DFT results

Formula	Symmetry	Case	experiment	Method	Remark	Result
BeO	P42/mnm	Fe substituting for Be, 1 in 16	undoped BeO (P63mc): band gap = 10.6 eV	DSH	doubtful	calculated largest E_g near the Fermi energy 7.491 eV
Al6PAsSb4	P1, #1	Pb_{Al} center (site 6 of 6), 1 in every 24 substituted	-	r2SCAN+rVV10	doubtful	ΔE_sub 1.69 eV
Sc5SiTe5	P-1, #2	V_{Te}^{0} center (site 1 of 3), cell size N_atoms = 33	-	r2SCAN	-	D(E) averaged from about 0.4 eV below to about 0.4 eV above E_F 0.458 states/eV per atom
In4Ga4SSe7	P1, #1	V_{Ga}^{0} center (site 1 of 4), 32-atom cell, chemical potentials of the pure elements	-	r2SCAN+D3(BJ)	-	formation enthalpy 2.55 eV
Bi3GaO6	P21/c	-	-	HISS+SOC	-	calculated smallest direct gap 3.196 eV
PbNbF6	Fm-3m, #225	-	-	PET-MAD-S 1.6 (machine-learned potential)	without LO-TO splitting	ω_max(Γ) 606 cm-1
delafossite ScCuO2	R-3m, #166	As_{O} center, 12.5% As doping	-	LDA+U	-	net spin magnetisation per cell 1 Bohr magnetons; largest atomic spin magnetic moment 0.311 Bohr magnetons
In2Au2Sn(10-11) surface	P-3m1, #164	d_slab = 10.1 Å	-	r2SCAN	-	surface energy σ 0.60 J/m2
La2Pt3GaSi4	C222	Sr substituting for La, 1 in 6	-	r2SCAN+D3(BJ)-ATM	-	D(E) averaged from about 0.4 eV below to about 0.4 eV above E_F 0.321 states/eV per atom
Ti2Mo5CrN8	P3m1, #156	B_{N} center (site 4 of 8), 3.12% B doping	-	HSE06	-	net spin magnetisation per cell 11.65 Bohr magnetons; largest atomic spin magnetic moment 2.521 Bohr magnetons
BaMg	-	(101) film, about 12 Å thick, with La for the outermost Ba	-	v2-sregTM	-	workfunction 3.32 eV
Cs2TlH3F6	C2/m	-	-	WC	doubtful	hole effective mass (harmonic mean over directions) 5.210 m_e